Cu₁₂AlGe₃ in Im-3m, no. 229
functional: DFT (r2SCAN)
volume: 12.3 Å³ per atom

SrSnF₆ in P312, no. 149
functional: DFT (r2SCAN)
volume: 17.0 Å³ per atom

ZrTi₅Co₄Si₆ in Amm2, no. 38
functional: DFT (PBEsol)
volume: 13.6 Å³ per atom

Sr₂Pd₂Ag in P4/mbm, no. 127
functional: SevenNet-l3i5 (machine-learned potential)
volume: 25.7 Å³ per atom